Computed values

r²SCAN run on InLaPdRh in P-3m1 finished: number of 4d electrons per palladium atom in filled states = 9.3, centroid of the occupied Pd 4d PDOS (EF = 0) = -3.02 eV, number of 5s electrons per indium atom in filled states = 1.2, centroid of the occupied In 5s PDOS (EF = 0) = -6.01 eV, number of 5p electrons per indium atom in filled states = 2.0, centroid of the occupied In 5p PDOS (EF = 0) = -2.71 eV
r²SCAN+U run on Cs4F10Np in I4/m finished: number of 5p electrons per cesium atom in filled states = 5.9, DOS-weighted average of E − E_VBM over occupied Cs 5p states = -5.39 eV, number of 6d electrons per neptunium atom in filled states = 1.3, DOS-weighted average of E − E_VBM over occupied Np 6d states = -4.70 eV, number of 5f electrons per neptunium atom in filled states = 3.2, DOS-weighted average of E − E_VBM over occupied Np 5f states = -3.11 eV
r²SCAN run on Cu5Ir in C2/m finished: number of 5d electrons per iridium atom in filled states = 8.2, centroid of the occupied Ir 5d PDOS (EF = 0) = -3.18 eV, number of 3d electrons per copper atom in filled states = 9.8, centroid of the occupied Cu 3d PDOS (EF = 0) = -2.98 eV
r²SCAN run on La12Pt5Ru2 in C2/m finished: number of 5d electrons per platinum atom in filled states = 8.9, centroid of the occupied Pt 5d PDOS (EF = 0) = -3.65 eV
r²SCAN run on KFeIrP2 in I-4m2 finished: number of 3p electrons per potassium atom in filled states = 6.0, centroid of the occupied K 3p PDOS (EF = 0) = -14.92 eV, number of 3d electrons per iron atom in filled states = 6.9, centroid of the occupied Fe 3d PDOS (EF = 0) = -2.52 eV, number of 5d electrons per iridium atom in filled states = 8.0, centroid of the occupied Ir 5d PDOS (EF = 0) = -4.03 eV
r²SCAN+U run on Br5Cs2SU in I4mm finished: number of 5p electrons per cesium atom in filled states = 6.0, DOS-weighted average of E − E_VBM over occupied Cs 5p states = -7.01 eV, number of 6d electrons per uranium atom in filled states = 2.6, number of 5f electrons per uranium atom in filled states = 2.7, DOS-weighted average of E − E_VBM over occupied U 5f states = -0.69 eV, number of 3p electrons per sulfur atom in filled states = 4.4
r²SCAN run on BaGa3Pt2 in Cmcm finished: number of 4p electrons per gallium atom in filled states = 2.4, centroid of the occupied Ga 4p PDOS (EF = 0) = -3.65 eV
r²SCAN+rVV10 run on Rb3Sb2ScSe6 in C2/m finished: number of 4p electrons per rubidium atom in filled states = 6.0, DOS-weighted average of E − E_VBM over occupied Rb 4p states = -11.29 eV, number of 3d electrons per scandium atom in filled states = 1.6, number of 5s electrons per antimony atom in filled states = 1.9, DOS-weighted average of E − E_VBM over occupied Sb 5s states = -8.02 eV, number of 5p electrons per antimony atom in filled states = 2.4